Computed values

HSE predicts that Pb3 S4 Se1 Sn2 [R3m] has a calculated lowest direct band-gap energy E_dir of 0.357 eV.
optB88-vdW gives ordered Mg0.5Cd0.5Se [R3m] (in the unit cell of MgZnSe2) a calculated lowest direct band-gap energy E_dir of 1.555 eV.